Calculated properties

Calculations on the gas-phase formation of W(HCOO)Cl4 and HCl from WCl5 and HCOOH by protonolysis with PW6B95-D3(BJ)//ωB97X-D3(BJ) (remark: the same calculation in ωB97M-V missed its lab check on transition metals' reaction enthalpies; strong spin-orbit coupling is left out) yield a Δ_rH(298 K) of -17.8 kJ/mol. Calculations on the gas-phase reaction Si(vinyl)4 → SiH(vinyl)3 + C2H2 with r2SCAN-D4//PBE0-D3(BJ) (remark: not checked against measurements) yield a ΔH_rxn at 298 K of 192.2 kJ/mol. Calculations on the exchange reaction SiH(CH3)3(g) + Zn(C2H5)2(g) → SiH(CH2CH3)(CH3)2(g) + Zn(C2H5)(CH3)(g) with PW6B95-D3(BJ)//ωB97X-D3(BJ) (remark: not checked against measurements) yield a Δ_rH(298 K) of -8.6 kJ/mol. With CCSD(T)//PBE0-D3(BJ), we obtain for the gas-phase reaction Se(OiPr)2 + H2O → Se(OH)(OiPr) + iPrOH (remark: not checked against measurements) a ΔH_rxn at 298 K of 21.8 kJ/mol. Calculations on the exchange reaction RhCl3(g) + AlH3(g) → RhHCl2(g) + AlH2Cl(g) with CCSD(T)//ωB97X-D3(BJ) (remark: not checked against measurements; a ground state's spin is unsure; a large T1 diagnostic) yield a Δ_rH(298 K) of -183.3 kJ/mol. With PBE0-D3(BJ)//ωB97X-D3(BJ), we obtain for the gas-phase reaction Si(CH3)2(N(CH3)2)2 + Si(OH)2(OSiH3)2 → Si(CH3)2(N(CH3)2)(OSi(OH)(OSiH3)2) + HN(CH3)2 (second reactant: a molecular model of a geminal silanol; surface modeled: silica) (remark: not checked against measurements) a Δ_rH(298 K) of -76.7 kJ/mol. Calculations on the gas-phase reaction Si(CH3)3(OCH3) + SiH(OSiH3)3 → SiH(CH3)3 + Si(OCH3)(OSiH3)3 (second reactant: a molecular model of a hydride; surface modeled: silica) with PW6B95-D3(BJ)//ωB97X-D3(BJ) (remark: not checked against measurements) yield a Δ_rH(298 K) of -12.7 kJ/mol. Calculations on the gas-phase reaction InMe3 + H2S → InMe2(SH) + CH4 with ωB97M-V//PBE0-D3(BJ) (remark: not checked against measurements) yield a ΔH_rxn at 298 K of -123.8 kJ/mol, a Gibbs energy change on reaction at 298 K and 1 bar of -121 kJ/mol, a Gibbs energy change on reaction at 500 K and 1 bar of -120 kJ/mol and a Gibbs energy change on reaction at 700 K and 1 bar of -119 kJ/mol.